monoclinic NaScSTe [Cc, No. 9] was studied in r2SCAN meta-GGA, where its mean distance from the Sc site to its 2 nearest neighbours equals 2.469 Å.